* BaTb₂ZnO₅ in Pnma: HSE06 (remark: 4f levels left out) theoretical band gap 4.63 eV
* Ca₂AsH in P4/nmm: HSE06 theoretical band gap 1.48 eV
* Ni12Pd2Ge7 in P-6: HSE06 theoretical band gap 0.00 eV
* SrLaPt in P4/mmm: r²SCAN theoretical band gap 0.00 eV
* Pb2NpO5 in Immm: HSE06 theoretical band gap 3.02 eV
* BaTiOF₄ in Pbcm: HSE06 theoretical band gap 5.19 eV
* γ-copper molybdate: HSE06 theoretical band gap 3.40 eV
* PtSeS in C2/m: HSE06 theoretical band gap 1.20 eV